{"compound": "Ge3 Ni1 Pt2 Ti3", "space_group": "P3m1", "method": "DFT (PBEsol)", "Debye temperature (elastic) [K]": 362.0}
{"compound": "Pd4 Pt1", "space_group": "I4/m", "system": "(110) slab, 13.0 Å film", "method": "r²SCAN+D3(BJ)-ATM+SOC", "WF [eV]": 4.77}
{"compound": "Pb4SnS4Se", "space_group": "Imm2", "system": "(010) surface, 5.9 Å film", "method": "DFT (r2SCAN)", "E_surf [J/m²]": 0.10}
{"compound": "Y2Rh3Si", "space_group": "P63/mmc", "method": "PBEsol+DMFT", "maximum dynamically screened moment of a d shell in the paramagnetic state [μB]": 0.052, "maximum short-time (τ = 0) d-shell moment [μB]": 1.205, "quasi-particle mass in units of the bare band mass": 1.057}